First-principles data

BaHg2As2O8 (P-1, No. 2) by G0W0 for the filled bands (from r2SCAN, with r2SCAN's spin-orbit coupling) => calculated G0W0 band gap 3.03 eV, energy width of the topmost valence-band complex in one-shot GW 6.91 eV, calculated G₀W₀ quasiparticle gap less the width of the topmost group of valence bands -3.89 eV, G₀W₀ energy separation between the tops of the valence band and the outermost core band 10.37 eV, interband gap just above the uppermost core band 1.83 eV, calculated band gap minus the separation between the valence band top and the outermost core band (G0W0) -7.34 eV
NbRhO4 (P-42_1m, No. 113) by G₀W₀@r2SCAN => calculated G0W0 band gap 2.18 eV